Calculated properties

## TaMo₂Te₆ [C2/m]
HSE06 results
density of states within about 0.2 eV of the Fermi level: 0.240 states/eV per atom

## Ag₃Cu₃Ga₂ [Pmmm]
PBEsol results
density of states within about 0.2 eV of the Fermi level: 0.300 states/eV per atom